Simulation summary

compound & space group & system & method & remark & result & observed \\
\hline
γ-trisilicon tetranitride & - & -0.5% (001) biaxial strain & GGA-PBE & - & static dielectric constant 12.6 & unstrained Si3N4 (phase not stated): static permittivity = 7 (298 K) \\
LaScBr4Cl2 & Pm, no. 6 & uniaxial strain ε = +0.75% along [001] & GGA-PBEsol & doubtful: it relaxed to a cell whose proportions differ from the given one's by over 8% & mean electron effective mass 1.91 m_e & - \\
SnGe3 & P3m1, no. 156 & uniaxial strain ε = +1% along [0001] & LDA & - & volume 25.1 Å³/atom & - \\
Hf2V2Si3Ge & Pm, no. 6 & - & GGA-PBE & doubtful: it includes the strain energy of another functional's geometry & formation energy -0.44 eV/atom & - \\
HfSiC2 & R3m, no. 160 & - & GGA-PBEsol & doubtful & mean electron effective mass 0.43 m_e & - \\
hafnium orthosilicate & P-3m1, no. 164 & - & HSEsol & - & theoretical smallest direct gap 5.393 eV & - \\
NbW3S2Se6 & Pm, no. 6 & - & GGA-PBEsol & - & theoretical band gap 0.00 eV & - \\
hexagonal Sb2Te & - & - & LDA & - & lattice constant a 4.290 Å; lattice constant c 17.08 Å; density 6.791 g/cm³; mean distance to the nearest neighbour 2.978 Å & a = 4.25, c = 17.58 Å \\
InAl2N3 & Cc, no. 9 & -2.25% (001) biaxial strain & GGA-PBEsol & - & longest distance from In to its first shell of neighbours 2.138 Å; strain normal to the (001) plane 1.449 % & - \\
Sn3S4Se2 & - & isolated sheet, uniaxial strain εyy = +0.75%, y in-plane and ⊥ shortest lattice vector & PBE+D3(BJ) & - & electron affinity 5.16 eV & - \\
Cd3Zn3SSe5 & P3m1, no. 156 & - & GGA-PBE & - & lattice constant a 4.174 Å; lattice constant c 20.66 Å; density 5.116 g/cm³; mean distance to the nearest neighbour 2.515 Å & - \\
LiHV2O6 & R3, no. 146 & - & GGA-PBEsol & - & lattice constant a 4.725 Å; lattice constant c 14.47 Å; density 3.665 g/cm³; mean distance to the nearest neighbour 1.660 Å & - \\
CsCl-type MgEr & - & - & MACE-MPA-0 (machine-learned potential) & without LO-TO splitting & highest zone-center phonon frequency 198 cm-1 & - \\
IrCu5 & R-3m, no. 166 & pressurized to 3 GPa & optB86b-vdW & - & theoretical band gap 0.00 eV & - \\
chalcopyrite magnesium silicon nitride & - & +1.5% (001) biaxial strain & MACE-MPA-0 (machine-learned potential) & - & volume 10.9 Å³/atom & - \\
TiWSi4 & F222, no. 22 & - & GGA-PBEsol & - & volume 13.6 Å³/atom & - \\